Within rev-vdW-DF2//r2SCAN+rVV10, the etch step (*O)2Si(OH)2 + H2O(g) → (*O)Si(OH)3 + *OH (H2O breaking the Si-O back bond, with a neighbouring group of the surface as the proton's relay; once the site has reacted with 1 H2O) on (10-10) face of α-quartz SiO₂ carrying 7.6 vicinal silanol groups per nm² (in-plane cell area of 1.31 nm²) (remark: r2SCAN+rVV10 missed its lab check on barriers; a higher saddle may lie on the way) is found to have an activation energy from the adsorbed state of 1.50 eV, a ΔE‡ measured from the separated reactants of 0.87 eV and a backward barrier of 0.86 eV.
Within RPBE//r2SCAN+rVV10, the reaction Ni(CO)4 → Ni(CO)3* + CO (neutral ligand's displacement) on α-phase Al₂O₃(0001) surface after hydroxylation, with an areal density of bridging OH of 15.3 nm⁻² (surface supercell of 1.37 nm²) (remark: not checked against measurements) is found to have an activation energy from the adsorbed state of 1.10 eV, an apparent barrier referenced to separated reactants of 1.42 eV, a reverse activation barrier measured from the adsorbed final state of 0.25 eV and an effective energy barrier including the desorption step (largest climb from any state to any later state) of 1.42 eV.